Formula	System	Theory	Remark	Thermochemical threshold at 0 K [eV]
dipolar dissociation (DD) channel e⁻ + Mo(O)HCl → H⁻ + [MoOCl]⁺ + e⁻ (gas phase)	-	ωB97M-V//ωB97X-D3(BJ)	not checked against measurements	10.44
the gas-phase dissociative ionization e⁻ + BMe(OtBu) → BMe + OtBu⁺ (rearranged) + 2 e⁻	-	r2SCAN-D4//ωB97X-D3(BJ)	not checked against measurements	10.89
the gas-phase dissociative electron attachment e⁻ + SiHClBr2 → SiClBr2 + H⁻	-	PBE0-D3(BJ)//ωB97X-D3(BJ)	not checked against measurements	2.99
gas-phase reaction e + SbClBr2 → SbClBr + Br⁺ + 2e	-	PBE0-D3(BJ)//ωB97X-D3(BJ)	not checked against measurements	14.55
gas-phase dissociative electron attachment e⁻ + ZnMe(NC4H8) → Zn(NC4H8)⁻ + CH3	ligand: pyrrolidino	PBE0-D3(BJ)//ωB97X-D3(BJ)	not checked against measurements	1.78
e + RuFCl3 → Cl + RuFCl2+ + 2e (dissociative ionization, gas phase)	-	PBE0-D3(BJ)//ωB97X-D3(BJ)	not checked against measurements; a ground state's spin is unsure	12.12
gas-phase ion-pair formation e⁻ + Zr(iPr)Cl3 → Zr(iPr)Cl2⁺ + Cl⁻ + e⁻	-	r2SCAN-D4//ωB97X-D3(BJ)	not checked against measurements	8.03
gas-phase ion-pair formation e⁻ + GaMe2Cl → GaMe2⁺ + Cl⁻ + e⁻	-	B2GP-PLYP-D3(BJ)//ωB97X-D3(BJ)	not checked against measurements	7.07
gas-phase dissociative ionization e⁻ + AlMe(NHMe) → Al(NHMe) + CH3⁺ + 2 e⁻	-	ωB97M-V//ωB97X-D3(BJ)	not checked against measurements	11.30
the gas-phase dissociative ionization e⁻ + GaMe(O2CH) → Ga(O2CH)⁺ + CH3 + 2 e⁻	-	ωB97M-V//ωB97X-D3(BJ)	not checked against measurements	10.35
dissociative electron ionisation of isolated AlH(AsH3) (products: AlH, AsH3⁺, 2 e⁻)	-	ωB97M-V//ωB97X-D3(BJ)	not checked against measurements; the neutral has a lower form	9.85
gas-phase reaction e + AlCl3(NH3) → AlCl2(NH3) + Cl⁺ + 2e	-	CCSD(T)//ωB97X-D3(BJ)	not checked against measurements	18.26
electron-impact ion-pair formation from gas-phase SnCl2(C2H4) producing SnCl2⁻ and C2H4⁺	-	ωB97M-V//ωB97X-D3(BJ)	not checked against measurements	8.98
gas-phase DEA channel CH3CF2 + e⁻ → CF2 + CH3⁻	parent molecule: 1,1-difluoroethyl radical	r2SCAN-D4//ωB97X-D3(BJ)	not checked against measurements	2.84
gas-phase dissociative ionization e⁻ + Rh(thd) → Rh + thd⁺ (rearranged) + 2 e⁻	thd: 2,2,6,6-tetramethyl-3,5-heptanedionato	PBE0-D3(BJ)//ωB97X-D3(BJ)	not checked against measurements; a ground state's spin is unsure; an atom's spin-orbit lowering may be too small	9.39
gas-phase reaction e + HNiPr2 → NiPr2⁺ + H + 2e with rearrangement of the fragment ion	parent molecule: diisopropylamine	ωB97M-V//ωB97X-D3(BJ)	-	9.06
dipolar dissociation (DD) channel e⁻ + AgCl(PH3) → Cl⁻ + [Ag(PH3)]⁺ + e⁻ (gas phase)	-	CCSD(T)//ωB97X-D3(BJ)	not checked against measurements	6.64
gas-phase reaction e + TeOF2 → TeOF + F⁺ + 2e	-	r2SCAN-D4//ωB97X-D3(BJ)	not checked against measurements	21.62
the gas-phase ion-pair formation e⁻ + AlCl3(PMe3) → AlCl2(PMe3)⁺ + Cl⁻ + e⁻	-	PBE0-D3(BJ)//ωB97X-D3(BJ)	not checked against measurements	7.33
dipolar dissociation (DD) channel e⁻ + GeHFCl2 → Cl⁻ + [GeHFCl]⁺ + e⁻ (gas phase)	-	ωB97M-V//ωB97X-D3(BJ)	not checked against measurements	8.93
dipolar dissociation (DD) channel e⁻ + InBr2I → Br⁻ + [InBrI]⁺ + e⁻ (gas phase)	-	ωB97M-V//ωB97X-D3(BJ)	not checked against measurements	7.44
gas-phase dissociative ionization e⁻ + SiH2(SiMe3) → SiH(SiMe3)⁺ + H + 2 e⁻	-	B2GP-PLYP-D3(BJ)//ωB97X-D3(BJ)	not checked against measurements	10.50
gas-phase dissociative electron attachment e⁻ + Nb(NtBu)F3 → NbF3 + NtBu⁻	-	r2SCAN-D4//ωB97X-D3(BJ)	not checked against measurements; a ground state's spin is unsure	5.33
dipolar dissociation (DD) channel e⁻ + CF3CH2CF3 → F⁻ + [CF3CH2CF2]⁺ + e⁻ (gas phase)	parent molecule: 1,1,1,3,3,3-hexafluoropropane	PBE0-D3(BJ)//ωB97X-D3(BJ)	not checked against measurements	10.26